{"formula": "C10H10O5Pb", "sg": "P-1", "xc": "r2SCAN + SOC", "valence-band spin splitting Δv [meV]": 0.00, "valence-band spin-splitting coefficient α [eV Å]": 0.00, "magnitude of the conduction-band spin splitting [meV]": 0.00, "k-linear conduction-band spin-splitting coefficient [eV Å]": 0.00}